Calculations on polar orthorhombic (Pca21) HfO2 with Mn on 6.25% of the cation sites and compensating vacancies on 3.12% of the O sites (stress-free, one quasi-random Hf30Mn2O62 cell) with r2SCAN+rVV10 yield an effective coordination number of Mn of 5.5, a mean bond length of Mn of 2.164 Å, an effective coordination number of Hf of 6.6, a mean bond length of Hf of 2.124 Å, an effective coordination number of O of 3.4 and a mean bond length of O of 2.125 Å. Calculations on ZrO₂ in the tetragonal P42/nmc structure with Mn replacing 3.12% of the cations, charge-balanced by vacancies on 1.56% of the O sites (σ = 0, single SQS configuration, Zr₃₁MnO₆₃) with r2SCAN+rVV10 yield an effective coordination number of Mn of 5.3, a mean bond length of Mn of 2.158 Å, an effective coordination number of Zr of 6.7, a mean bond length of Zr of 2.155 Å, an effective coordination number of O of 3.4 and a mean bond length of O of 2.155 Å.